{"compound": "ScTi4Ir5", "space_group": "P4/mmm", "method": "HSE06", "calculated bandgap [eV]": 0.0}
{"compound": "monoclinic Te₄VZr₂", "space_group": "C2/m", "system": "(110) facet, 11.2 Å film", "method": "r2SCAN", "magnetic moment [μB per atom]": 0.4}
{"compound": "tetragonal SbSc₅Sn₂", "space_group": "I4/mcm", "system": "neutral scandium monovacancy (11-fold site), 32-atom cell, from the pure elements", "method": "PET-OMAD-S (machine-learned potential)", "defect formation energy [eV]": 1.8}
{"compound": "orthorhombic IrTi₃", "space_group": "Immm", "method": "PBEsol", "electronic DOS in a window of about ±0.4 eV centered on the Fermi energy [states/eV per atom]": 1.015}
{"compound": "cubic NbW", "space_group": "Fd3̄m", "system": "(111) facet, 14.8 Å film", "method": "r2SCAN", "electron work function [eV]": 3.6}
{"compound": "fergusonite gadolinium niobate", "system": "ruthenium atom occupying a niobium lattice site, 1 in 4", "method": "SCAN+rVV10", "maximum local spin moment [μ_B]": 6.831}
{"compound": "LaSnBi2", "space_group": "P4/mmm", "system": "neutral He interstitial, 32-atom cell", "method": "r2SCAN", "electronic DOS in a window of about ±0.4 eV centered on the Fermi energy [states/eV per atom]": 0.564}
{"compound": "tetragonal InY₂Zn", "space_group": "P4/mmm", "system": "(110) facet, 5.1 Å film", "method": "EV93", "remark": "doubtful", "electronic DOS in a window of about ±0.2 eV centered on the Fermi energy [states/eV per atom]": 1.255}
{"compound": "MgZn4Te5", "space_group": "I-4m2", "system": "Al substituting for Zn (site 1 of 2), 1 in 12", "method": "r2SCAN", "length of lattice vector a [Å]": 4.391, "lattice parameter c [Å]": 31.12, "mean dopant-site bond length (CN = 4) [Å]": 2.717, "ΔV/V (per-atom volumes) [%]": 1.488}
{"compound": "trigonal Cd₂MgSTe₂", "space_group": "P3m1", "system": "(112̄0) facet, 11.0 Å film", "method": "LDA", "remark": "doubtful: it includes the strain energy of another functional's geometry", "surface energy [J m-2]": 0.4}
{"compound": "FeMoNiPt", "system": "(100) slab, about 7 Å thick, with Cr for the outermost Fe", "method": "r2SCAN", "remark": "doubtful", "magnetic moment [μB per atom]": 0.6}
{"compound": "rhombohedral CuFeSb", "space_group": "R3̄m", "system": "molybdenum atom occupying an iron lattice site, 1 in 8", "method": "PBEsol+DMFT", "highest long-lived on-site d-electron moment in the paramagnetic (PM) phase [μ_B]": 1.196, "maximum instantaneous local moment of a d shell [μ_B]": 2.023}